DySF (P4/nmm): calculated and measured properties

### Density
| source | value | notes |
|---|---|---|
| r²SCAN | 7.37 g/cm³ | calculated |
| r2SCAN+rVV10 | 7.45 g/cm³ | calculated |
| measured | 7.31 g/cm³ | tetragonal PbFCl type, X-ray density |